First-principles data

Au on In's site in ZnInGaO4 (space group R3m) (ordered model, charge +2) was studied in DFT (PBEsol) (remark: its small supercell probably lowers the symmetry), where its Au–O distance to the 5 nearest O neighbors equals 2.03 Å, its force constant k of the Au–O stretch (5 nearest O atoms) equals 11.3 eV/Å², its 6th shortest Au–O interatomic distance equals 2.04 Å and its spring constant along the line from gold to the 6th closest oxygen atom equals 10.8 eV/Å².